V_Si near the polar-face nitrided SiO2–4H-SiC interface, 0.6 Å into the 4H-SiC from interface 1, the Si face, (0001), of 4H-SiC against nitrided SiO2, at a site bonded to 3 C + 1 N | DFT-r2SCAN (remark: one site in one model; one charge is only metastable; the same calculation in HSE06 missed its lab check) | thermodynamic transition level ε(-2/-3) relative to the 4H-SiC valence band maximum: 2.61 eV | thermodynamic transition level ε(-3/-4) relative to the 4H-SiC valence band maximum: 2.93 eV